Simulation summary

rutile GeO2 (P42/mnm), Au on Ge's site by DD-RSH-CAM (remark: this charge state isn't settled) -> nearest-neighbour distance dNN of Au (neighbour: O), charge +1 1.94 angstrom, displacement of Au from the lattice site in charge state +1 0.00 angstrom, nearest-neighbour distance dNN of Au (neighbour: O), charge 0 1.95 angstrom, displacement of Au from the lattice site in charge state 0 0.00 angstrom, nearest-neighbour distance dNN of Au (neighbour: O), charge -1 2.07 angstrom, displacement of Au from the lattice site in charge state -1 0.00 angstrom
rhombohedral BaTiO3 (R3m), Au on Ba's site by DFT (r2SCAN) -> nearest-neighbour distance dNN of Au (neighbour: O), charge +3 1.97 angstrom, displacement of Au from the lattice site in charge state +3 0.96 angstrom, nearest-neighbour distance dNN of Au (neighbour: O), charge +2 2.09 angstrom, displacement of Au from the lattice site in charge state +2 0.92 angstrom, nearest-neighbour distance dNN of Au (neighbour: O), charge +1 2.02 angstrom, displacement of Au from the lattice site in charge state +1 1.38 angstrom
fluorite cerium(IV) oxide, interstitial Au by DD-RSH-CAM (remark: this charge state isn't settled) -> nearest-neighbour distance dNN of Au (neighbour: O), charge -1 2.45 angstrom
MgZnO2 (Pmc21), Au on Zn's site, an ordered alloy by DD-RSH-CAM -> nearest-neighbour distance dNN of Au (neighbour: O), charge +3 1.95 angstrom, displacement of Au from the lattice site in charge state +3 1.14 angstrom, nearest-neighbour distance dNN of Au (neighbour: O), charge +2 1.98 angstrom, displacement of Au from the lattice site in charge state +2 0.46 angstrom, nearest-neighbour distance dNN of Au (neighbour: O), charge +1 2.01 angstrom, displacement of Au from the lattice site in charge state +1 0.44 angstrom